Computed values

- monoclinic lanthanum aluminum selenide (La2Al2Se) (C2/m, No. 12): PET-MAD-S 1.6 (machine-learned potential) cell volume per atom 27.1 A^3/atom